Simulation summary

When 90° Shockley partials in cadmium telluride (space group F-43m) (b = 1/6⟨112⟩, line direction ⟨110⟩, slip plane (111), lowest-energy core found, periodic dislocation dipole, core separation 21 Å) is calculated with DFT-r2SCAN (remark: not checked against measurements), the lowest change in an atom's Voronoi volume from the bulk (at the Te core) is -3.4 % and the highest change in an atom's Voronoi volume from the bulk (at the Te core) is 3.8 %. When 90° Shockley partials in gallium antimonide (space group F-43m) (Burgers vector 1/6⟨112⟩, line along ⟨110⟩, glide plane (111), core structure: glide set, with the single-period reconstruction, dipole array with cores 21 Å apart) is calculated with DFT-r2SCAN (remark: not checked against measurements), the lowest change in an atom's Voronoi volume from the bulk (at the Sb core) is -5.2 % and the highest change in an atom's Voronoi volume from the bulk (at the Sb core) is 6.3 %. When the extrinsic Frank partial in boron nitride (space group F-43m) (1/3⟨111⟩ partial dislocation, line along ⟨110⟩, fault in the (111) plane, core configuration of lowest energy found, periodic dipoles with 12 Å between cores) is calculated with DFT-r2SCAN (remark: not checked against measurements), the lowest change in an atom's Voronoi volume from the bulk (at the N core) is -13.1 % and the highest change in an atom's Voronoi volume from the bulk (at the N core) is 16.7 %. When the 1/2⟨111⟩ dislocation of edge character in niobium metal (space group Im-3m) (1/2⟨111⟩(110) slip system, dislocation line along ⟨112⟩, dipole array with a core–core distance of 25 Å) is calculated with DFT-PBEsol (remark: not checked against measurements), the lowest change in an atom's Voronoi volume from the bulk (at the core) is -3.5 %, the highest change in an atom's Voronoi volume from the bulk (at the core) is 11.9 % and the width holding 25% to 75% of the edge component's slip is 6.4 Å.